Simulation summary

DFT (r2SCAN) predicts that the (121) surface of Sc3Ni4Si4 (Immm) has a non-dissociative H$_2$S adsorption energy with the r2SCAN functional of -0.78 eV.
DFT (r2SCAN) gives the (111) surface of CoPt3 (Pm-3m) a non-dissociative H$_2$S adsorption energy with the r2SCAN functional of -0.67 eV.
DFT (r2SCAN) gives hexagonal palladium monotelluride(10$\bar{1}$0) surface a non-dissociative H$_2$S adsorption energy with the r2SCAN functional of -0.13 eV.
DFT (r2SCAN) gives the (011) surface of NdNiRu (Imma) a non-dissociative H$_2$S adsorption energy with the r2SCAN functional of -1.20 eV.
DFT (r2SCAN) gives the (114) surface of ZrAl3-type Pd3In (I4/mmm) a non-dissociative H$_2$S adsorption energy with the r2SCAN functional of -0.81 eV.
DFT (r2SCAN) predicts that Co$_3$Ni$_8$(113) surface (C2/m) has a non-dissociative H$_2$S adsorption energy with the r2SCAN functional of -0.70 eV.
DFT (r2SCAN) predicts that the (100) surface of Pd3Sb (Pmma) has a non-dissociative H$_2$S adsorption energy with the r2SCAN functional of -0.66 eV.
DFT (r2SCAN) gives CeNiB$_4$(111) surface (I4/mmm) a non-dissociative H$_2$S adsorption energy with the r2SCAN functional of -0.65 eV.
DFT (r2SCAN) predicts that CrPd$_5$PtTe$_2$(001) surface (I4mm) has a non-dissociative H$_2$S adsorption energy with the r2SCAN functional of -0.44 eV.
DFT (r2SCAN) gives NpPd$_8$(301) surface (I4/mmm) a non-dissociative H$_2$S adsorption energy with the r2SCAN functional of -0.75 eV.
DFT (r2SCAN) predicts that Tb$_5$Pd$_2$Bi(001) surface (I4/mcm) has a non-dissociative H$_2$S adsorption energy with the r2SCAN functional of -0.83 eV.
DFT (r2SCAN) predicts that Fe2P-type Pd$_2$Ge(11$\bar{2}$1) surface has a non-dissociative H$_2$S adsorption energy with the r2SCAN functional of -0.84 eV.